Calculated properties

Crystal, System, Method, Remark, Coverage-induced change in adsorption energy from the clean surface (positive if weaker) [eV]
NH2NH(ads) on (CH3)3CN-precovered Mo(110) with a (CH3)3CN areal density of 2.9 × 10^14 cm⁻², 1.75 nm² cell, r²SCAN+rVV10//rev-vdW-DF2, the same calculation in rev-vdW-DF2 missed its lab check on clean surfaces; the clean surface's cell may differ in width, 0.42
atomic Ru adsorbed on Ru(0001) precovered with 1.9 C6H6 per nm², 1.59 nm² cell, rev-vdW-DF2, this method missed its lab check on clean surfaces; the clean surface's cell may differ in width, 0.24